In-Zn-O in the amorphous phase (In:Zn at. ratio 5:1), In atom (bonded to 6 O; 2.81 Å from the defect) at interstitial H (charge +1; as a hydroxyl; nearest metals In at 2.4 Å, In at 2.6 Å, Zn at 2.8 Å, In at 2.8 Å and In at 2.8 Å); r2SCAN (remark: not checked against measurements; a learned potential made the glass; without the cell's charged background, about 0.2 eV higher per unit of positive charge; with the core hole its sign may differ); In 1s binding energy shift in the initial-state approximation, relative to the In mean in the pristine film 0.17 eV; initial-state contribution to the In 1s binding energy shift, referenced to the same atom with no defect present 0.12 eV